At the PBEsol level, Si: silicon with 2 B added and 3 Si removed, structure 1c20d2 shows an E − E_start of -0.24 eV. According to PBEsol, HfO2: polar orthorhombic HfO2 with 1 N added and 3 O removed, in charge state −1, structure 3a6e03 has an E − E_start of -0.55 eV.